Relaxed structures from a DFT study of cyclo[CCH2CH2CHCCHCH2CH] adsorbed on Pt(111)

They can include metastable forms and reference structures, such as a clean host or a free molecule. Learned potentials proposed many of the starting structures, and made any amorphous part.

A slab (C8H9Pt76), relaxed in rev-vdW-DF2 with the first 38 atoms held:
93
Lattice="12.1874 0 0 -6.0937 10.5546 0 0 0 25" pbc="T T F"
Pt 0 0 6
Pt 4.811 0.555 6
Pt 9.622 1.111 6
Pt 2.245 1.667 6
Pt 7.056 2.222 6
Pt -0.321 2.777 6
Pt 4.49 3.333 6
Pt 9.301 3.889 6
Pt 1.924 4.444 6
Pt 6.735 5 6
Pt -0.641 5.555 6
Pt 4.169 6.111 6
Pt -3.207 6.666 6
Pt 1.604 7.222 6
Pt 6.414 7.777 6
Pt -0.962 8.333 6
Pt 3.849 8.888 6
Pt -3.528 9.444 6
Pt 1.283 9.999 6
Pt 3.207 0.37 8.283
Pt 8.018 0.926 8.283
Pt 0.641 1.481 8.283
Pt 5.452 2.037 8.283
Pt 10.263 2.592 8.283
Pt 2.886 3.148 8.283
Pt 7.697 3.703 8.283
Pt 0.321 4.259 8.283
Pt 5.132 4.814 8.283
Pt -2.245 5.37 8.283
Pt 2.566 5.925 8.283
Pt 7.377 6.481 8.283
Pt 0 7.036 8.283
Pt 4.811 7.592 8.283
Pt -2.566 8.147 8.283
Pt 2.245 8.703 8.283
Pt -5.132 9.258 8.283
Pt -0.321 9.814 8.283
Pt 4.49 10.369 8.283
Pt 6.422 0.738 10.532
Pt 11.241 1.263 10.52
Pt 3.876 1.853 10.537
Pt 8.671 2.385 10.519
Pt 1.304 2.942 10.527
Pt -1.264 4.056 10.514
Pt 3.553 4.621 10.533
Pt 0.976 5.729 10.524
Pt 3.204 7.393 10.533
Pt 2.879 10.151 10.523
Pt 1.632 0.148 10.551
Pt 6.141 3.561 10.596
Pt 8.362 5.203 10.617
Pt 5.798 6.288 10.557
Pt -1.627 6.837 10.64
Pt -4.141 7.929 10.611
Pt 0.595 8.49 10.587
Pt 5.474 9.032 10.56
Pt -1.915 9.612 10.556
Pt 4.851 0.57 12.823
Pt 9.651 1.037 12.82
Pt 2.278 1.672 12.831
Pt 7.084 2.188 12.832
Pt -0.265 2.712 12.827
Pt 4.518 3.317 12.845
Pt 9.373 3.734 12.764
Pt 1.99 4.406 12.831
Pt -0.497 5.438 12.807
Pt 4.164 6.098 12.822
Pt 1.628 7.193 12.844
Pt 3.835 8.873 12.836
Pt 1.302 9.973 12.836
Pt -6.083 10.549 12.826
Pt 6.374 7.809 12.891
Pt -3.535 9.505 12.873
Pt 6.715 4.973 12.986
Pt -0.916 8.356 13.004
Pt -3.003 6.518 13.125
C 7.541 6.029 14.527
C -2.152 7.846 14.535
C -3.193 8.869 14.823
H 8.867 4.397 14.933
C 6.89 7.312 14.864
C 8.734 5.481 15.081
H -0.685 6.496 15.36
H 5.927 7.154 15.378
H -2.75 9.727 15.361
C -4.497 8.445 15.516
H -5.154 9.328 15.56
C -1.57 7.057 15.699
C -2.626 6.058 16.221
H -1.244 7.756 16.491
H -4.276 8.185 16.572
H -2.115 5.229 16.732
H -3.29 6.528 16.96

A slab (C8H9Pt76), relaxed in rev-vdW-DF2 with the first 38 atoms held:
93
Lattice="12.1874 0 0 -6.0937 10.5546 0 0 0 25" pbc="T T F"
Pt 0 0 6
Pt 4.811 0.555 6
Pt 9.622 1.111 6
Pt 2.245 1.667 6
Pt 7.056 2.222 6
Pt -0.321 2.777 6
Pt 4.49 3.333 6
Pt 9.301 3.889 6
Pt 1.924 4.444 6
Pt 6.735 5 6
Pt -0.641 5.555 6
Pt 4.169 6.111 6
Pt -3.207 6.666 6
Pt 1.604 7.222 6
Pt 6.414 7.777 6
Pt -0.962 8.333 6
Pt 3.849 8.888 6
Pt -3.528 9.444 6
Pt 1.283 9.999 6
Pt 3.207 0.37 8.283
Pt 8.018 0.926 8.283
Pt 0.641 1.481 8.283
Pt 5.452 2.037 8.283
Pt 10.263 2.592 8.283
Pt 2.886 3.148 8.283
Pt 7.697 3.703 8.283
Pt 0.321 4.259 8.283
Pt 5.132 4.814 8.283
Pt -2.245 5.37 8.283
Pt 2.566 5.925 8.283
Pt 7.377 6.481 8.283
Pt 0 7.036 8.283
Pt 4.811 7.592 8.283
Pt -2.566 8.147 8.283
Pt 2.245 8.703 8.283
Pt -5.132 9.258 8.283
Pt -0.321 9.814 8.283
Pt 4.49 10.369 8.283
Pt 6.424 0.756 10.533
Pt 11.235 1.266 10.535
Pt 3.857 1.851 10.539
Pt 1.277 2.939 10.536
Pt 3.535 4.626 10.531
Pt 0.969 5.731 10.515
Pt 3.2 7.414 10.528
Pt 2.885 10.187 10.54
Pt 1.629 0.146 10.588
Pt 8.684 2.441 10.596
Pt 6.117 3.543 10.561
Pt -1.306 4.05 10.575
Pt 8.363 5.192 10.569
Pt 5.784 6.3 10.551
Pt -1.605 6.856 10.555
Pt -4.167 7.957 10.571
Pt 0.603 8.519 10.579
Pt 5.474 9.037 10.593
Pt -1.924 9.623 10.577
Pt 4.826 0.572 12.83
Pt 9.629 1.121 12.848
Pt 2.259 1.673 12.843
Pt 7.071 2.205 12.835
Pt 4.5 3.335 12.833
Pt 1.957 4.42 12.826
Pt -0.54 5.486 12.768
Pt 4.147 6.113 12.816
Pt 1.627 7.221 12.827
Pt 3.833 8.899 12.844
Pt 1.282 9.998 12.839
Pt 12.175 0.014 12.856
Pt -0.313 2.751 12.851
Pt 6.716 4.981 12.872
Pt -3.131 6.648 12.871
Pt 6.367 7.799 12.977
Pt -0.924 8.317 12.988
Pt -3.55 9.487 12.974
Pt 9.319 3.912 13.146
C 7.759 5.889 14.355
C -2.171 7.614 14.468
C 7.025 7.081 14.864
C -3.128 8.674 14.875
C 8.668 4.893 14.977
H -0.676 6.179 15.032
H 8.128 4.054 15.448
H 6.112 6.798 15.415
H -2.641 9.487 15.442
C -1.586 6.633 15.475
C -4.386 8.178 15.594
H -5.062 9.027 15.775
C -2.497 5.473 15.955
H -1.847 4.662 16.316
H -1.243 7.204 16.358
H -4.087 7.802 16.598
H -3.085 5.807 16.831
